cubic NiSi2 (111)/trigonal Mg3Sb2 (0001) stack by r2SCAN+rVV10 with HSE06 band edges (remark: this method failed a lab check: a barrier's change between two metals on one substrate) -> electron barrier 0.05 eV, hole barrier 0.47 eV
H as an interstitial at the interface of C54-TiSi2(010) on Si(001), 0.67×10¹⁴ per cm² by DFT-r2SCAN (remark: an idealized interface; this method failed its lab check) -> shift of the electron barrier (doped less clean) -0.01 eV
tetragonal RuO2 (101)/trigonal Ta2C (01-11) interface by r2SCAN+rVV10 -> work of separation 3.81 J/m², shortest distance across 1.89 Å, contact potential 0.67 eV
LaRh2 in contact with 6H-SiC (0001) by DFT-r2SCAN -> interface energy 1.03 J/m²
Fm-3m Pd(110) on F-43m GaAs(110) by r2SCAN+rVV10 -> shortest distance across 2.43 Å, interface dipole 0.15 eV
trigonal CaMg2Sb2 (0001)/trigonal AgScSe2 (10-12) heterojunction by r2SCAN+rVV10 with HSE06 band edges -> valence offset (film less substrate) 0.62 eV, conduction offset (film less substrate) 0.44 eV
antimonene/MoS2 bilayer by HSE06 with r2SCAN's spin-orbit shift -> calculated lower sheet's gap 2.074 eV, calculated upper sheet's gap 1.466 eV
cubic Nb3Pt (111)/cubic Mg2Sn (111) interface by r2SCAN+rVV10 (remark: this method failed a lab check: work of separation) -> work of separation 2.28 J/m²
Hf2Si in contact with Si (001), with interfacial P by DFT-r2SCAN -> interface energy 0.94 J/m²
P6422 TaSi2(10-10) on P-3m1 AgScSe2(10-10) by r2SCAN+rVV10 with HSE06 band edges (remark: this method failed a lab check: a barrier's change between two metals on one substrate) -> electron barrier 0.74 eV, hole barrier 0.61 eV
PbBi2Te4/MoTe2 bilayer by r2SCAN+rVV10 (remark: unreliable, as it has next to no gap) -> binding energy 15.25 meV/Å², spacing 3.821 Å, interface dipole 0.093 eV
largely disordered Mo3La electrode on ZrO2, with 7 O/nm² at the interface by DFT-r2SCAN (remark: a learned potential made the glass) -> work function of the parted electrode 2.915 eV
ZrSi2 in contact with InGaP2 (110) by r2SCAN with HSE06 band edges (remark: this method failed a lab check: a barrier's change between two contacts on one III–V crystal; this method failed a lab check: a barrier's change between two nitrides or other such compounds on Si or Ge) -> electron barrier 0.70 eV, hole barrier 1.03 eV
Be-for-Al or Be-for-Ga substitution at the heterointerface of Al0.25Ga0.75N on (0001)-oriented GaN, 0.95 x 10^14 cm^-2 by DFT-r2SCAN -> segregation energy (from the interior of GaN) 0.00 eV, segregation energy (from the interior of Al0.25Ga0.75N) -0.14 eV
Sr (001)/rock salt-type ZrN (001) interface by r2SCAN+rVV10 -> work of separation 0.89 J/m², work of adhesion (at most twice the metal's surface energy) 0.84 J/m², contact angle 0 degrees, spacing 2.81 Å
I-4 Ti3Ge(100) on Cmcm InBr(010) by r2SCAN+rVV10 (remark: this method failed a lab check: work of separation) -> work of separation 1.53 J/m²
Cr-doped Mo at 550 K by DFT-r2SCAN -> free energy of segregation to grain boundaries -0.551 eV, segregation energy at the deepest site -0.635 eV, volume added per dissolved atom -3.673 Å³
P63/mmc AuSn(0001) on F-43m BeS(110) by r2SCAN+rVV10 (remark: this method failed a lab check: work of separation) -> work of separation 0.10 J/m²
AlAsP (31.25% P)/AlAsP (43.75% P) grown on Al0.9375Ga0.0625P(110) by HSE06+SOC -> electron barrier from the first layer into the second 0.004 eV, hole barrier from the first layer into the second 0.097 eV, calculated first layer's gap 1.649 eV, calculated second layer's gap 1.751 eV
cubic CoGa (111)/tetragonal TlInSe2 (100) interface by r2SCAN+rVV10 (remark: this method failed a lab check: work of separation) -> work of separation 1.65 J/m²
tetragonal AgGaS2 (101)/cubic MgAl2O4 (100) heterojunction by r2SCAN+rVV10 with HSE06 band edges -> valence offset (film less substrate) 2.69 eV, conduction offset (film less substrate) -2.31 eV
cubic LaPd3 (111)/hexagonal InGaO3 (0001) stack by r2SCAN+rVV10 with HSE06 band edges (remark: this method failed a lab check: a barrier's change between two metals on one substrate) -> electron barrier -0.05 eV, hole barrier 3.35 eV
tetragonal Si3Ge (210) [diamond structure (310)]/orthorhombic SiSe2 (110) interface by r2SCAN+rVV10 -> work of separation 0.16 J/m², shortest distance across 2.54 Å, interface dipole 0.78 eV
Pm-3m LaPd3(110) on F-43m NbRuSb(110) by r2SCAN+rVV10 (remark: this method failed a lab check: work of separation) -> work of separation 3.09 J/m²
Cmcm TaB(001) on I-42m Ag2ZnSnS4(103) by r2SCAN+rVV10 (remark: this method failed a lab check: work of separation) -> work of separation 2.55 J/m²
HfSe2/ZrS2 bilayer by r2SCAN+rVV10 with HSE06 band edges -> electron barrier from the lower sheet into the upper 0.247 eV
tetragonal WB (001)/trigonal SrZn2As2 (0001) stack by r2SCAN+rVV10 with HSE06 band edges (remark: this method failed a lab check: a barrier's change between two metals on one substrate) -> electron barrier 0.42 eV, hole barrier 0.67 eV
Bi in contact with Ga2AsP (001) by DFT-r2SCAN -> interface energy 0.72 J/m²
Ir (001)/olivine-type BeAl2O4 (100) interface by r2SCAN+rVV10 -> spacing 1.82 Å
Ir (111)/β-NaFeO2-type MgSiN2 (100) interface by r2SCAN+rVV10 with HSE06 band edges -> electron barrier 3.52 eV
orthorhombic AlGaN2 (100) [wurtzite (11-20)]/rhombohedral Bi2Te3 (0001) interface by r2SCAN+rVV10 -> work of separation 0.45 J/m², shortest distance across 2.87 Å, interface dipole 0.51 eV
crystalline Hf3NbN4 electrode on HfO2, with 4.5 O/nm² at the interface by r2SCAN with HSE06 band edges (remark: a learned potential made the glass; doubtful) -> hole barrier 3.638 eV